According to DFT-PBE, Na₃F₂Cl [C2/m] (remark: doubtful: it includes the strain energy of another functional's geometry) has a formation energy of -2.35 eV atom⁻¹.